Computed values

HSE06 gives a substitutional platinum dopant complexed with a substitutional tin dopant (Pt_Si–Sn_Si) in diamond cubic Si (Fd3̄m, no. 227) (charge +1, spin 1/2, about Cs symmetry, nucleus: Pt with 3 Si at 2.34 to 2.35 Å and 1 Sn at 2.59 Å, part of the defect, 2.35 Å from the atom with the most spin) (remark: transition-metal guests' couplings missed their lab check; much of the isotropic part may be the PAW potential's error; the orbital term is left out, and may be large) an isotropic hyperfine interaction a_iso with platinum-195 of -224 MHz.